Simulation summary

With r2SCAN, we obtain for rhombohedral LaPd2Si (R-3m, rhombohedral) (lattice fixed to that of LaPd2Ga) a D(E) averaged from about 0.2 eV below to about 0.2 eV above E_F of 0.550 states/eV per atom and a mean Fermi velocity ⟨v_F⟩ of 5.405 10⁵ m/s.

Calculations on TaWMo2N4 (P-3m1) with vdW-DF2 yield a D(E) averaged from about 0.2 eV below to about 0.2 eV above E_F of 0.344 states/eV per atom.

Calculations on tetragonal ordered Ta1.5Nb0.5Mo (P4/mmm, tetragonal) with MS-PBEl yield a D(E) averaged from about 0.2 eV below to about 0.2 eV above E_F of 0.929 states/eV per atom.

With PBEsol, we obtain for hexagonal Rh3Sb (P63/mmc, hexagonal) a D(E) averaged from about 0.2 eV below to about 0.2 eV above E_F of 0.752 states/eV per atom, a VRH shear modulus G of 73.11 GPa, a Young's modulus (Voigt–Reuss–Hill average) of 198.6 GPa, a C11 of 363.9 GPa, a C12 of 156.8 GPa and a C13 of 166.6 GPa.

With optB86b-vdW, we obtain for tetragonal Pd2AuZn3 (P4/mmm, tetragonal) (ε_biax = +1.5% in the (001) plane) a D(E) averaged from about 0.2 eV below to about 0.2 eV above E_F of 0.323 states/eV per atom, a strain energy per atom of 1.273 meV per atom and an average in-plane stress (tensile positive) of 1.210 GPa.

Calculations on orthorhombic dicalcium cuprate (Immm, orthorhombic) with TPSS yield a D(E) averaged from about 0.2 eV below to about 0.2 eV above E_F of 0.118 states/eV per atom.

Calculations on trigonal La2LuO3 (P-3m1, trigonal) with r2SCAN yield a D(E) averaged from about 0.2 eV below to about 0.2 eV above E_F of 0.462 states/eV per atom.

With PBEsol, we obtain for Ti3CuAl2 (P3m1) a D(E) averaged from about 0.2 eV below to about 0.2 eV above E_F of 0.969 states/eV per atom, a VRH shear modulus G of 25.29 GPa, a Young's modulus (Voigt–Reuss–Hill average) of 70.51 GPa, a C11 of 125.7 GPa, a C12 of 106.9 GPa and a C13 of 81.58 GPa.

Calculations on tetragonal MgMnCo2 (P4/mmm, tetragonal) (ε_biax = -1.5% in the (001) plane) with LDA yield a D(E) averaged from about 0.2 eV below to about 0.2 eV above E_F of 0.917 states/eV per atom, a mean Fermi velocity ⟨v_F⟩ of 1.856 10⁵ m/s, a spin polarization P close to the Fermi level of 53.83 % and a largest local spin magnetic moment μ_spin of 1.884 Bohr magnetons.

Calculations on tetragonal NiRu (P4/mmm, tetragonal) with TPSS yield a D(E) averaged from about 0.2 eV below to about 0.2 eV above E_F of 1.293 states/eV per atom and a mean Fermi velocity ⟨v_F⟩ of 3.903 10⁵ m/s.

Calculations on cubic Y2CuIn (Fm-3m, cubic) with WC yield a D(E) averaged from about 0.2 eV below to about 0.2 eV above E_F of 0.863 states/eV per atom and a mean Fermi velocity ⟨v_F⟩ of 2.197 10⁵ m/s.

With HSE06, we obtain for cubic NbNiCuAl (F-43m, cubic) a D(E) averaged from about 0.2 eV below to about 0.2 eV above E_F of 0.400 states/eV per atom, a mean Fermi velocity ⟨v_F⟩ of 5.201 10⁵ m/s, a VRH shear modulus G of 59.81 GPa, a Young's modulus (Voigt–Reuss–Hill average) of 161.5 GPa, a C11 of 220.8 GPa and a C12 of 158.5 GPa.

Calculations on orthorhombic HfInSn (Cmcm, orthorhombic) with vdW-DF-C09 yield a D(E) averaged from about 0.2 eV below to about 0.2 eV above E_F of 0.487 states/eV per atom.

With HSEsol, we obtain for Ti2NbRh3 (P4/mmm) a D(E) averaged from about 0.2 eV below to about 0.2 eV above E_F of 0.691 states/eV per atom.

Calculations on rhombohedral titanium monofluoride (R-3m, rhombohedral) ((0001)-plane biaxial strain: +2%, cell clamped out of plane) with rVV10 (remark: doubtful: the average over energy may be far from the value at the Fermi level itself, and can even change the other way) yield a D(E) averaged from about 0.2 eV below to about 0.2 eV above E_F of 0.449 states/eV per atom and a mean Fermi velocity ⟨v_F⟩ of 1.103 10⁵ m/s.

With HSEsol, we obtain for AgCuBi (I4mm) a D(E) averaged from about 0.2 eV below to about 0.2 eV above E_F of 0.248 states/eV per atom and a mean Fermi velocity ⟨v_F⟩ of 12.55 10⁵ m/s.

Calculations on tetragonal Tl3BiSe4 (I4/mmm, tetragonal) with HSEsol yield a D(E) averaged from about 0.2 eV below to about 0.2 eV above E_F of 0.401 states/eV per atom.

Calculations on rhombohedral NaDyS2 (R-3m, rhombohedral) (ε_biax = +2% in the (11-20) plane) with r2SCAN yield a D(E) averaged from about 0.2 eV below to about 0.2 eV above E_F of 1.084 states/eV per atom, a mean Fermi velocity ⟨v_F⟩ of 0.629 10⁵ m/s, a spin polarization P close to the Fermi level of -100 %, a largest local spin magnetic moment μ_spin of 4.880 Bohr magnetons, a strain energy per atom of 5.546 meV per atom and an average in-plane stress (tensile positive) of 1.891 GPa.

Calculations on tetragonal Ca2NiAuN (P4/mmm, tetragonal) with LDA (remark: doubtful: the average over energy may be far from the value at the Fermi level itself, and can even change the other way) yield a D(E) averaged from about 0.2 eV below to about 0.2 eV above E_F of 0.437 states/eV per atom.

Calculations on Ta2VSiC4 (P3m1) with PBEsol yield a D(E) averaged from about 0.2 eV below to about 0.2 eV above E_F of 0.537 states/eV per atom, a VRH shear modulus G of 69.87 GPa, a Young's modulus (Voigt–Reuss–Hill average) of 189.0 GPa, a C11 of 325.8 GPa, a C12 of 136.7 GPa and a C13 of 165.9 GPa.

Calculations on orthorhombic PtAg2 (Cmcm, orthorhombic) with r2SCAN yield a D(E) averaged from about 0.2 eV below to about 0.2 eV above E_F of 0.271 states/eV per atom, a ħω_p (directional average) of 5.419 eV and a (ρλ)_avg over directions of 15.19 10⁻¹⁶ Ω m².

Calculations on Hf3Sc2Zn (P4/mmm) with PBEsol yield a D(E) averaged from about 0.2 eV below to about 0.2 eV above E_F of 1.110 states/eV per atom, a VRH shear modulus G of 41.83 GPa, a Young's modulus (Voigt–Reuss–Hill average) of 108.6 GPa, a C11 of 139.5 GPa, a C12 of 55.77 GPa and a C13 of 73.68 GPa.

Calculations on tetragonal GdTeSe2O (P4/nmm, tetragonal) ([100], [001] shear strain component = +1.2%) with HSE06 yield a D(E) averaged from about 0.2 eV below to about 0.2 eV above E_F of 0.113 states/eV per atom, a spin polarization P close to the Fermi level of 0.22 %, a largest local spin magnetic moment μ_spin of 6.943 Bohr magnetons, a strain energy per atom of 0.198 meV per atom and a shearing stress (τ) of 0.227 GPa.

Calculations on Zr2Hf2CoIrSi4 (C222) (on the lattice of Zr2Ta2CoIrSi4) with PBEsol yield a D(E) averaged from about 0.2 eV below to about 0.2 eV above E_F of 0.649 states/eV per atom, a spin polarization P close to the Fermi level of -3.74 % and a largest local spin magnetic moment μ_spin of 0.642 Bohr magnetons.

Calculations on orthorhombic Sc3AlO (Pmmm, orthorhombic) (lattice fixed to that of Sc3InO) with MS2 yield a D(E) averaged from about 0.2 eV below to about 0.2 eV above E_F of 0.535 states/eV per atom.

With r2SCAN, we obtain for cubic CaNbO3 a D(E) averaged from about 0.2 eV below to about 0.2 eV above E_F of 0.239 states/eV per atom, a VRH shear modulus G of 70.05 GPa, a Young's modulus (Voigt–Reuss–Hill average) of 187.5 GPa, a C11 of 386.1 GPa, a C12 of 97.30 GPa and a C44 of 41.16 GPa.

Calculations on tetragonal Ti2FeIr2PdAl2 (P-4m2, tetragonal) (ε_biax = +2% in the (001) plane) with PBEsol yield a D(E) averaged from about 0.2 eV below to about 0.2 eV above E_F of 0.530 states/eV per atom, a spin polarization P close to the Fermi level of 41.45 %, a largest local spin magnetic moment μ_spin of 0.710 Bohr magnetons, a strain energy per atom of 3.316 meV per atom and an average in-plane stress (tensile positive) of 0.998 GPa.

With HSE06, we obtain for SnSi6C (P3m1) a D(E) averaged from about 0.2 eV below to about 0.2 eV above E_F of 0.127 states/eV per atom.

With LAK, we obtain for tetragonal Pb2CaAsBr2Cl (P4/mmm, tetragonal) (lattice fixed to that of Pb2CaSbBr2Cl) a D(E) averaged from about 0.2 eV below to about 0.2 eV above E_F of 0.046 states/eV per atom.

Calculations on tetragonal HfCuZn6 (P4/mmm, tetragonal) with r²SCAN+rVV10 yield a D(E) averaged from about 0.2 eV below to about 0.2 eV above E_F of 0.263 states/eV per atom.

Calculations on monoclinic NbWSe4 (Cm, monoclinic) (lattice fixed to that of NbWTe4) with BEEF-vdW yield a D(E) averaged from about 0.2 eV below to about 0.2 eV above E_F of 0.585 states/eV per atom.

Calculations on tetragonal Nb2VRh (P4/mmm, tetragonal) with HSE12 yield a D(E) averaged from about 0.2 eV below to about 0.2 eV above E_F of 0.555 states/eV per atom and a mean Fermi velocity ⟨v_F⟩ of 4.004 10⁵ m/s.